Calculated properties

rev-vdW-DF2 predicts that interstitial S beneath the mixed Si/Ti-terminated (131) surface of C54 TiSi2 (lattice constants a < b < c, 1.4 S per nm², energetically preferred site at 2.15–4.3 Å depth) (remark: a host atom moved far off its site; metastable, as a structure with a displaced host atom lies over 1 eV lower) has a maximum relaxation distance of any host atom of 1.31 Å and an energy cost of distorting the host lattice of 3.52 eV.
rev-vdW-DF2 gives hexagonal MoSi2(10-11), Si termination, with F in a subsurface interstitial site (weakest-bound of 7 F_ads per cell (9.8 nm⁻²) taken to its lowest-energy F_sub site ≤ 2.15 Å deep, the rest remaining F_ads) (remark: a whole plane shifted sideways, so it may depend on the slab's size) a max. host atom displacement (combined effect of all F in the cell) of 1.50 Å and a total host strain energy E_strain from all F atoms in the cell of 4.39 eV.
rev-vdW-DF2 predicts that the activated complex for fluorine diffusion into the silicon-terminated (021) face of ZrSi2 (axes c < a < b, the most weakly bound atom of an adsorbed layer of 9.8 F atoms/nm² (6 per cell), with the others left on the surface, between its most stable site up to 2.58 Å deep and that 2.58 to 5.16 Å deep) (remark: the saddle leads to a state with another adatom moved) has a max. host atom displacement (combined effect of all F in the cell) of 0.78 Å and a total host strain energy E_strain from all F atoms in the cell of 3.46 eV.
rev-vdW-DF2 gives the transition state for diffusion of Cl into the Si-terminated NbSi2(10-12) surface (1.0 Cl atoms/nm², between its most stable site up to 2.15 Å deep and that 2.15 to 4.3 Å deep) (remark: the saddle leads to a state with a displaced host atom) a maximum relaxation distance of any host atom of 2.91 Å and an energy cost of distorting the host lattice of 6.14 eV.
rev-vdW-DF2 predicts that O adsorbed on Co/Si-terminated CoSi2(110) (8 O* per cell, areal density 9.9 nm⁻², weakest-binding O at its minimum-energy site, other O* staying adsorbed) has a max. host atom displacement (combined effect of all O in the cell) of 0.81 Å and a total host strain energy E_strain from all O atoms in the cell of 4.61 eV.
rev-vdW-DF2 predicts that the transition-state structure for H diffusing into the Mo(111) slab (9.7 hydrogen atoms per square nanometre adsorbed (5 per cell), the most weakly bound one between its most stable site up to 2.15 Å deep and its most stable site 2.15 to 4.3 Å deep, the others staying on the surface) has a max. host atom displacement (combined effect of all H in the cell) of 0.21 Å and a total host strain energy E_strain from all H atoms in the cell of 0.53 eV.
rev-vdW-DF2 predicts that atomic B on the stepped Ru(10-15) surface (1.0 B atoms per nm², energetically preferred site) has a maximum relaxation distance of any host atom of 0.07 Å and an energy cost of distorting the host lattice of 0.10 eV.
rev-vdW-DF2 predicts that subsurface interstitial H under the Al/Ru-terminated RuAl(110) surface (1.3 H atoms/nm², most stable site 2.15 to 4.3 Å deep) has a maximum relaxation distance of any host atom of 0.12 Å and an energy cost of distorting the host lattice of 0.20 eV.